NaInI2 (R-3m) | derived from HSE06, and from the study of doping limits (r²SCAN+rVV10, against HSE06's band edges) | energy span from the hole-doping limit to the electron-doping limit: 0.77 eV
CsICl2 (R-3m) | derived from HSE06, and from the study of doping limits (r²SCAN+rVV10, against HSE06's band edges) | energy span from the hole-doping limit to the electron-doping limit: 2.05 eV
sulvanite copper niobium selenide | derived from HSE06, and from the study of doping limits (r²SCAN+rVV10, against HSE06's band edges) | energy span from the hole-doping limit to the electron-doping limit: 2.02 eV